Simulation summary

Within DD-PBE0 on HSE06 geometries, Mg on Hf's site next to Nb on Hf's site in monoclinic HfO2 in P21/c (charge -2, spin 1/2, about C1 symmetry, nucleus: Nb with 7 O at 1.92 to 2.31 Å, part of the defect and with the most spin) is found to have a net spin on the atom (in its Voronoi cell) of 0.768 electrons.